Task: estimate the DFT-r2SCAN result for triclinic KMn<sub>5</sub>S<sub>8</sub> (P-1, No. 2).
Answer: effective electron mass at 21° to the [110] direction 0.84 mₑ, m<sub>e</sub>* at 31° from the (100) plane normal 1.5 mₑ and electron m* at 14° relative to the c axis 1.8 mₑ

Q: What does r2SCAN+rVV10 give for C10H8CdCl4N2 (P21/c)?
A: The hole effective mass along a is 0.63 mₑ.

Q: What does DFT-r2SCAN give for trigonal SrCaPd<sub>2</sub>Zn<sub>2</sub> (P-3m1, No. 164)?
A: The Ca quadrupolar coupling constant C<sub>Q</sub> (absolute value) is 0.480 MHz, the highest-frequency Ca NQR line is 0.103 MHz, the V<sub>zz</sub>(Pd) is 4.20 ×10²¹ V/m², the quadrupole asymmetry parameter for palladium is 0.00, the Pd quadrupolar coupling constant C<sub>Q</sub> (absolute value) is 67.0 MHz and the highest-frequency Pd NQR line is 20.1 MHz.

Task: estimate the DFT-HSE06 result for monoclinic K<sub>2</sub>Be<sub>2</sub>O<sub>3</sub> (P2<sub>1</sub>/c, No. 14).
Answer: calculated bandgap energy 5.10 eV

Task: estimate the DFT-r2SCAN result for tetragonal MnPt<sub>9</sub>Ga<sub>2</sub> (P4/mmm, No. 123).
Answer: site-projected magnetic moment of Mn 4.09 μB

Task: estimate the DFT-r2SCAN result for tetragonal Sr<sub>5</sub>GeSi<sub>2</sub> (I4/mcm, No. 140).
Answer: absorption cross section per unit volume of a small sphere in water from 400 to 700 nm 14 μm²/μm³ and absorption cross section per unit volume of a small sphere in water from 700 to 1350 nm 3.9 μm²/μm³

Q: What does DFT-r2SCAN give for cubic LaYPt<sub>4</sub> (F-43m, No. 216)?
A: The reflectance at 450 nm is 53 %, the reflectance at 550 nm is 62 %, the reflectance at 633 nm is 60 % and the reflectance at 650 nm is 59 %.

Q: What does DFT-r2SCAN give for monoclinic Ba<sub>2</sub>Ni<sub>5</sub>Ge<sub>4</sub> (C2/m, No. 12)?
A: The 5p-projected electron count per Ba site in the occupied bands is 6.0, the centre of gravity of the occupied Ba 5p states with respect to the Fermi energy is -13.78 eV, the 3d-projected electron count per Ni site in the occupied bands is 8.9, the centre of gravity of the occupied Ni 3d states with respect to the Fermi energy is -2.06 eV, the 4s-projected electron count per Ge site in the occupied bands is 1.6 and the centre of gravity of the occupied Ge 4s states with respect to the Fermi energy is -8.91 eV.

Task: estimate the DFT-r2SCAN result for cubic V<sub>6</sub>SiP (Pm-3, No. 200).
Answer: intraband plasma frequency 3.11 eV, square root of the mean-square Fermi velocity 1.90 ×10⁵ m/s and product of resistivity and mean free path 11.6 ×10⁻¹⁶ Ω m²

Q: What does DFT-r2SCAN give for tetragonal Y<sub>2</sub>Rh<sub>5</sub>B<sub>2</sub>Sb (P4/mbm, No. 127)?
A: The nearest-neighbour Rh–B distance is 2.27 Å, the nearest-neighbour Y–B distance is 2.75 Å and the nearest-neighbour Rh–Sb distance is 2.78 Å.

Task: estimate the DFT-r2SCAN result for cubic Dy<sub>3</sub>Cu<sub>3</sub>Sb<sub>4</sub> (I-43d, No. 220) (remark: 4f levels left out).
Answer: E<sub>hull</sub> 0.0 meV/atom, density 8.92 g/cm^3 and ΔH<sub>f</sub> (incl. SOC) -0.837 eV per atom

Task: estimate the r2SCAN+U result for monoclinic Cu<sub>2</sub>UO<sub>2</sub>(AsO<sub>4</sub>)<sub>2</sub> (C2/m, No. 12).
Answer: modulus of the Cu atomic spin moment with SO coupling 0.74 μB